DFT results

[PBEsol + Boltzmann transport with a constant mean free path] ScOsGe [P-62m], at the r2SCAN equilibrium geometry (remark: the same calculation in r2SCAN missed its lab check; a component's sign depends on the scattering that is assumed; may not be converged; so anisotropic that a polycrystal's value can lie far from the mean; numerically unsure, as it hardly conducts in one direction): weak-field ordinary Hall coefficient at 295 K with the magnetic field along the a axis = -4.42 ×10⁻¹⁰ m³/C, low-field ordinary Hall coefficient RH at 295 K for B ∥ c = 20.3 ×10⁻¹⁰ m³/C, 295 K ordinary Hall coeff. (low field, avg. over directions, − for electrons, + for holes) = 3.82 ×10⁻¹⁰ m³/C
[HSE06 + Boltzmann transport with a constant relaxation time] TaZn2 [P6_3/mmc], at the r2SCAN equilibrium geometry (remark: the same calculation in r2SCAN missed its lab check on Hall coefficients for a constant mean free path; the mean Hall coefficient's sign depends on the scattering that is assumed): weak-field ordinary Hall coefficient at 295 K with the magnetic field along the a axis = -7.49 ×10⁻¹⁰ m³/C, low-field ordinary Hall coefficient RH at 295 K for B ∥ c = -12.5 ×10⁻¹⁰ m³/C, 295 K ordinary Hall coeff. (low field, avg. over directions, − for electrons, + for holes) = -9.16 ×10⁻¹⁰ m³/C
[HSE06 + Boltzmann transport with a constant mean free path] NiPdP [P-62m], at the r2SCAN equilibrium geometry (remark: the same calculation in r2SCAN missed its lab check; a component's sign depends on the scattering that is assumed): weak-field ordinary Hall coefficient at 295 K with the magnetic field along the a axis = 1.50 ×10⁻¹⁰ m³/C, low-field ordinary Hall coefficient RH at 295 K for B ∥ c = -1.08 ×10⁻¹⁰ m³/C, 295 K ordinary Hall coeff. (low field, avg. over directions, − for electrons, + for holes) = 0.640 ×10⁻¹⁰ m³/C
[HSE06 + Boltzmann transport with a constant relaxation time] Pd7Ga3 [C2/m], r2SCAN-relaxed structure, b < c < a (remark: the same calculation in r2SCAN missed its lab check on Hall coefficients for a constant mean free path; so anisotropic that a polycrystal's value can lie far from the mean): 295 K ordinary Hall coeff. (low field, avg. over directions, − for electrons, + for holes) = 0.837 ×10⁻¹⁰ m³/C
[HSE06 + Boltzmann transport with a constant relaxation time] CaNi4Sn2 [I4/mcm], at the r2SCAN equilibrium geometry (remark: the same calculation in r2SCAN missed its lab check on Hall coefficients for a constant mean free path; so anisotropic that a polycrystal's value can lie far from the mean): weak-field ordinary Hall coefficient at 295 K with the magnetic field along the a axis = -0.775 ×10⁻¹⁰ m³/C, low-field ordinary Hall coefficient RH at 295 K for B ∥ c = -3.09 ×10⁻¹⁰ m³/C, 295 K ordinary Hall coeff. (low field, avg. over directions, − for electrons, + for holes) = -1.55 ×10⁻¹⁰ m³/C
[r2SCAN + spin-orbit coupling + Boltzmann transport with a constant mean free path] NiBi3 [Pnma], r2SCAN structure, axes b < a < c (remark: the same calculation in r2SCAN missed its lab check; without dispersion, so weakly bound layers or chains may lie too far apart; a component's sign depends on the scattering that is assumed; so anisotropic that a polycrystal's value can lie far from the mean): weak-field ordinary Hall coefficient at 295 K with the magnetic field along the a axis = 1.17 ×10⁻¹⁰ m³/C, ordinary RH at 295 K (H ∥ b, low-field limit, negative if electron-like) = -14.8 ×10⁻¹⁰ m³/C, low-field ordinary Hall coefficient RH at 295 K for B ∥ c = 6.53 ×10⁻¹⁰ m³/C, 295 K ordinary Hall coeff. (low field, avg. over directions, − for electrons, + for holes) = -2.35 ×10⁻¹⁰ m³/C
[LAK + Boltzmann transport with a constant relaxation time] famatinite Cu3SbS4 [I-42m], r2SCAN structure (remark: the same calculation in r2SCAN missed its lab check on Hall coefficients for a constant mean free path; its Fermi surface is small, so slight doping could change this greatly; it has a gap, or nearly one, in some functional, so may be no metal; the mean Hall coefficient's sign depends on the scattering that is assumed): weak-field ordinary Hall coefficient at 295 K with the magnetic field along the a axis = -115 ×10⁻¹⁰ m³/C, low-field ordinary Hall coefficient RH at 295 K for B ∥ c = -191 ×10⁻¹⁰ m³/C, 295 K ordinary Hall coeff. (low field, avg. over directions, − for electrons, + for holes) = -141 ×10⁻¹⁰ m³/C
[HSE06 + Boltzmann transport with a constant mean free path] Pd5TlP [P4/mmm], at the r2SCAN equilibrium geometry (remark: the same calculation in r2SCAN missed its lab check; the mean Hall coefficient's sign depends on the scattering that is assumed): weak-field ordinary Hall coefficient at 295 K with the magnetic field along the a axis = -4.23 ×10⁻¹⁰ m³/C, low-field ordinary Hall coefficient RH at 295 K for B ∥ c = 5.70 ×10⁻¹⁰ m³/C, 295 K ordinary Hall coeff. (low field, avg. over directions, − for electrons, + for holes) = -0.921 ×10⁻¹⁰ m³/C